DFT results

[DFT (r2SCAN)] PdPt3Si4 [Amm2], +2% uniaxial strain along [010]: electronic DOS in a window of about ±0.2 eV centered on the Fermi energy = 0.125 states/eV per atom
[DFT-PBE] CHfN2Ti2 [Imm2], +1% uniaxial strain along [100]: electronic DOS in a window of about ±0.2 eV centered on the Fermi energy = 0.364 states/eV per atom
[DFT-PBE] Co2Fe3Pd5 [C2/m], +1.6% biaxial strain in the (100) plane, other dimensions held: electronic DOS in a window of about ±0.2 eV centered on the Fermi energy = 0.941 states/eV per atom, spin polarisation near the Fermi level = -69.69 %, largest atomic spin magnetic moment = 3.054 μB, average in-plane stress (tensile positive) = 5.783 GPa
[vdW-DF-cx] CoCu2 [I4/mmm], +2% biaxial strain in the (110) plane, other dimensions held: electronic DOS in a window of about ±0.2 eV centered on the Fermi energy = 0.857 states/eV per atom, mean magnitude of the group velocity on the Fermi surface = 3.471 10⁵ m/s, spin polarisation near the Fermi level = -63.35 %, largest atomic spin magnetic moment = 1.579 μB, strain energy = 10.89 meV per atom, average in-plane stress (tensile positive) = 7.228 GPa
[DFT-PBEsol] BInSb2 [P3m1]: electronic DOS in a window of about ±0.2 eV centered on the Fermi energy = 0.260 states/eV per atom, mean magnitude of the group velocity on the Fermi surface = 4.889 10⁵ m/s
[optB88-vdW] TiGe2 [I4/mmm]: electronic DOS in a window of about ±0.2 eV centered on the Fermi energy = 0.942 states/eV per atom, mean magnitude of the group velocity on the Fermi surface = 4.132 10⁵ m/s, energy relative to the Fddd phase = 165.7 meV per atom
[DFT (r2SCAN)] CHf [P63/mmc], at 10 GPa: electronic DOS in a window of about ±0.2 eV centered on the Fermi energy = 0.196 states/eV per atom
[DFT-PBEsol] TaNbW2C2N2 [Pmm2], +4.5% biaxial strain in the (001) plane, other dimensions held: electronic DOS in a window of about ±0.2 eV centered on the Fermi energy = 0.092 states/eV per atom, strain energy = 112.6 meV per atom, average in-plane stress (tensile positive) = 34.75 GPa
[DFT-PBE] MnSi2 [I4/mcm]: electronic DOS in a window of about ±0.2 eV centered on the Fermi energy = 0.621 states/eV per atom, Voigt–Reuss–Hill shear modulus = 114.9 GPa, E_VRH = 284.9 GPa, elastic constant C11 = 375.3 GPa, elastic constant C12 = 90.89 GPa, elastic constant C13 = 87.09 GPa
[DFT-PBE] CoAgMgSb [Pmn21]: electronic DOS in a window of about ±0.2 eV centered on the Fermi energy = 0.570 states/eV per atom, spin polarisation near the Fermi level = -15.07 %, largest atomic spin magnetic moment = 0.267 μB
[SCAN] CdO2Zn [P4/mmm], +3.6% biaxial strain in the (100) plane: electronic DOS in a window of about ±0.2 eV centered on the Fermi energy = 0.064 states/eV per atom, strain energy = 21.52 meV per atom, average in-plane stress (tensile positive) = 8.174 GPa
[DFT (r2SCAN)] Cu5Ni [C2/m], -2% biaxial strain in the (001) plane: electronic DOS in a window of about ±0.2 eV centered on the Fermi energy = 0.385 states/eV per atom, strain energy = 10.65 meV per atom, average in-plane stress (tensile positive) = -7.575 GPa
[PBE+D3(BJ)] AlAsGaN [Pmm2] (remark: doubtful): electronic DOS in a window of about ±0.2 eV centered on the Fermi energy = 0.164 states/eV per atom
[DFT-PBE] Ti2NbN3 [I4/mmm]: electronic DOS in a window of about ±0.2 eV centered on the Fermi energy = 0.427 states/eV per atom
[DFT-PBEsol] V2O5 [Cmmm], on the lattice of Ta2O5: electronic DOS in a window of about ±0.2 eV centered on the Fermi energy = 0.361 states/eV per atom
[LAK] RuCoSi4 [R-3m]: electronic DOS in a window of about ±0.2 eV centered on the Fermi energy = 0.319 states/eV per atom
[DFT (LDA)] CrPbO4 [Cmmm], -0.5% biaxial strain in the (001) plane: electronic DOS in a window of about ±0.2 eV centered on the Fermi energy = 0.430 states/eV per atom, spin polarisation near the Fermi level = 93.59 %, largest atomic spin magnetic moment = 1.857 μB
[DFT (r2SCAN)] C2HfNb [R-3m], on the lattice of HfWC2: electronic DOS in a window of about ±0.2 eV centered on the Fermi energy = 0.293 states/eV per atom, mean magnitude of the group velocity on the Fermi surface = 6.916 10⁵ m/s
[DFT-PBEsol] Ge2MgY2 [P4/mbm], -1.5% biaxial strain in the (100) plane: electronic DOS in a window of about ±0.2 eV centered on the Fermi energy = 0.297 states/eV per atom, strain energy = 5.028 meV per atom, average in-plane stress (tensile positive) = -2.477 GPa
[LDA (VWN)] GePbSe3 [R3m]: electronic DOS in a window of about ±0.2 eV centered on the Fermi energy = 0.464 states/eV per atom
[DFT-PBE] CNTiV [R3m], +1.2% uniaxial strain along [0001]: electronic DOS in a window of about ±0.2 eV centered on the Fermi energy = 0.428 states/eV per atom, mean magnitude of the group velocity on the Fermi surface = 4.140 10⁵ m/s
[DFT (r2SCAN)] MoSi6TaV [P2], at 6 GPa: electronic DOS in a window of about ±0.2 eV centered on the Fermi energy = 0.371 states/eV per atom
[DFT-PBEsol] TaSiCSn [P3m1], on the lattice of GeSiCSn: electronic DOS in a window of about ±0.2 eV centered on the Fermi energy = 0.619 states/eV per atom
[DFT-PBE] PPbSbSn [R3m]: electronic DOS in a window of about ±0.2 eV centered on the Fermi energy = 0.421 states/eV per atom, mean magnitude of the group velocity on the Fermi surface = 7.089 10⁵ m/s
[DFT (r2SCAN)] NbMo2CN2 [P-6m2], +1% biaxial strain in the (11-20) plane: electronic DOS in a window of about ±0.2 eV centered on the Fermi energy = 0.287 states/eV per atom
[optB88-vdW] Ge3Si3Sn2 [Cm]: electronic DOS in a window of about ±0.2 eV centered on the Fermi energy = 0.039 states/eV per atom
[TPSS] ZnB4Ge [Pmmm]: electronic DOS in a window of about ±0.2 eV centered on the Fermi energy = 0.207 states/eV per atom
[DFT (r2SCAN)] S [C2/m] (remark: doubtful): electronic DOS in a window of about ±0.2 eV centered on the Fermi energy = 0.359 states/eV per atom
[DFT (r2SCAN)] zinc-blende FeN, -1.6% uniaxial strain along [110]: electronic DOS in a window of about ±0.2 eV centered on the Fermi energy = 0.541 states/eV per atom, mean magnitude of the group velocity on the Fermi surface = 4.117 10⁵ m/s
[DFT-PBEsol] GaP6Sb [R3m], -1% biaxial strain in the (0001) plane: electronic DOS in a window of about ±0.2 eV centered on the Fermi energy = 0.210 states/eV per atom, strain energy = 1.719 meV per atom, average in-plane stress (tensile positive) = -1.401 GPa
[TPSS] Si2TaTi [P-6m2]: electronic DOS in a window of about ±0.2 eV centered on the Fermi energy = 0.423 states/eV per atom, mean magnitude of the group velocity on the Fermi surface = 6.556 10⁵ m/s
[WC] NbW6 [C2/m], +3% biaxial strain in the (001) plane: electronic DOS in a window of about ±0.2 eV centered on the Fermi energy = 0.387 states/eV per atom